| Formula | Case | Method | Remark | Result |
|---|---|---|---|---|
| the reaction Ir(C2H4)2* → Ir(C2H4)* + C2H4* on Si-terminated IrSi(011) (axes b < a < c) | - | harmonic transition-state theory on optB88-vdW//rev-vdW-DF2 | the same calculation in rev-vdW-DF2 missed its lab check on barriers; only an estimate, as no saddle converged | log10 of the forward rate constant in s⁻¹ (200 °C) 3.8; log10 of the forward rate constant in s⁻¹ (300 °C) 5.8; log10 of the forward rate constant in s⁻¹ (400 °C) 7.3; log10 of the backward rate constant in s⁻¹ (300 °C, per site at unit coverages) 6.8 |
| reaction Ru(CH3C(O)CC(CH3)O)(acac)(CO)2* → Ru(acac)(CO)2* + CH3C(O)CC(CH3)O* on Al-terminated RuAl(100) | acac: acetylacetonate | harmonic transition-state theory on rev-vdW-DF2 | this method missed its lab check on barriers; a bond is so stretched that an adsorbate may be little more than its pieces; the barrier may be too low, as DFT didn't follow the whole path | log10 of the forward rate constant in s⁻¹ (200 °C) 8.3; log10 of the forward rate constant in s⁻¹ (300 °C) 9.2; log10 of the forward rate constant in s⁻¹ (400 °C) 9.8 |
| reaction Rh(C2H4)2(Cp)* + O* → Rh(cyclo[CCHCHCHCH])(C2H4)2* + OH* on Rh(111) precovered with 5.1 O per nm² | cell cross-section 1.57 nm^2 | harmonic transition-state theory on rev-vdW-DF2 | this method missed its lab check on clean surfaces' barriers; may be too fast, as any rise to the separated fragments isn't counted | log10 of the forward rate constant in s⁻¹ (200 °C, per site at unit coverages) 3.0; log10 of the forward rate constant in s⁻¹ (300 °C, per site at unit coverages) 4.7; log10 of the forward rate constant in s⁻¹ (400 °C, per site at unit coverages) 5.9 |
| reaction Rh(acac)(CO)2* + H* → Rh(CO)2* + Hacac* on Al/Rh-terminated RhAl(110) | Hacac: acetylacetone (enol), acac: acetylacetonate | harmonic transition-state theory on r²SCAN+rVV10//rev-vdW-DF2 | the same calculation in rev-vdW-DF2 missed its lab check on barriers; the saddle is only one stage's, and another may be higher; DFT didn't follow the whole path | log10 of the forward rate constant in s⁻¹ (200 °C, per site at unit coverages) -3.7; log10 of the forward rate constant in s⁻¹ (300 °C, per site at unit coverages) -0.4; log10 of the forward rate constant in s⁻¹ (400 °C, per site at unit coverages) 1.9; log10 of the backward rate constant in s⁻¹ (300 °C, per site at unit coverages) 1.1 |
| the reaction AlH(acac)* → AlH* + acac* on Al/Sc-terminated Al3Sc(111) | acac: acetylacetonate | harmonic transition-state theory on rev-vdW-DF2 | this method missed its lab check on barriers; DFT didn't follow the whole path | log10 of the forward rate constant in s⁻¹ (200 °C) 4.9; log10 of the forward rate constant in s⁻¹ (300 °C) 6.0; log10 of the forward rate constant in s⁻¹ (400 °C) 6.8; log10 of the backward rate constant in s⁻¹ (300 °C, per site at unit coverages) 7.2 |
| bond cleavage in Mo(NH3)Br4* yielding Mo(NH3)Br3* and Br* on the Mo/N-terminated (001) facet of β-phase Mo2N | - | harmonic transition-state theory on RPBE//rev-vdW-DF2 | further bonds break past the saddle | log10 of the forward rate constant in s⁻¹ (200 °C) 10.2; log10 of the forward rate constant in s⁻¹ (300 °C) 10.6; log10 of the forward rate constant in s⁻¹ (400 °C) 10.9; log10 of the backward rate constant in s⁻¹ (300 °C, per site at unit coverages) 9.6 |
| reaction SiCl* + H* → HCl* + Si* on Si-terminated C49-TiSi2(021) (axes a < c < b) | - | harmonic transition-state theory on rev-vdW-DF2 | this method missed its lab check on barriers | log10 of the forward rate constant in s⁻¹ (200 °C, per site at unit coverages) -4.6; log10 of the forward rate constant in s⁻¹ (300 °C, per site at unit coverages) -1.5; log10 of the forward rate constant in s⁻¹ (400 °C, per site at unit coverages) 0.7; log10 of the backward rate constant in s⁻¹ (300 °C, per site at unit coverages) 10.2 |
| the reaction Ta(NH2)I* → Ta(NH2)* + I* on N-terminated ε-TaN(10-11) | - | harmonic transition-state theory on r²SCAN+rVV10//rev-vdW-DF2 | the same calculation in rev-vdW-DF2 missed its lab check on barriers | log10 of the forward rate constant in s⁻¹ (200 °C) 10.7; log10 of the forward rate constant in s⁻¹ (300 °C) 11.0; log10 of the forward rate constant in s⁻¹ (400 °C) 11.3; log10 of the backward rate constant in s⁻¹ (300 °C, per site at unit coverages) 11.2 |
| surface reaction CH2C(a) → CHC(a) + H(a) on the Si termination of hexagonal MoSi2(10-11) | - | harmonic transition-state theory on RPBE//rev-vdW-DF2 | - | log10 of the forward rate constant in s⁻¹ (200 °C) -2.1; log10 of the forward rate constant in s⁻¹ (300 °C) 0.5; log10 of the forward rate constant in s⁻¹ (400 °C) 2.4; log10 of the backward rate constant in s⁻¹ (300 °C, per site at unit coverages) 1.4 |
| cleavage of chain-like *C6 into *CCCCC and *C on the Al-terminated (110) facet of Al3Ta | chain-C6: a chain of bare carbon atoms | harmonic transition-state theory on RPBE//rev-vdW-DF2 | - | log10 of the forward rate constant in s⁻¹ (200 °C) -3.4; log10 of the forward rate constant in s⁻¹ (300 °C) -0.7; log10 of the forward rate constant in s⁻¹ (400 °C) 1.3; log10 of the backward rate constant in s⁻¹ (300 °C, per site at unit coverages) 7.5 |
| CH2C(ads) → CHC(ads) + H(ads) on the Ir(111) surface | - | harmonic transition-state theory on RPBE//rev-vdW-DF2 | - | log10 of the forward rate constant in s⁻¹ (200 °C) -1.3; log10 of the forward rate constant in s⁻¹ (300 °C) 1.3; log10 of the forward rate constant in s⁻¹ (400 °C) 3.1; log10 of the backward rate constant in s⁻¹ (300 °C, per site at unit coverages) 6.1 |
| reaction NH3* + F* → NH2* + HF* on Al-terminated Al3Ti(110) | - | harmonic transition-state theory on r²SCAN+rVV10//rev-vdW-DF2 | the same calculation in rev-vdW-DF2 missed its lab check on barriers; a lower minimum lies just before the saddle | log10 of the forward rate constant in s⁻¹ (200 °C, per site at unit coverages) -3.8; log10 of the forward rate constant in s⁻¹ (300 °C, per site at unit coverages) -1.0; log10 of the forward rate constant in s⁻¹ (400 °C, per site at unit coverages) 1.0 |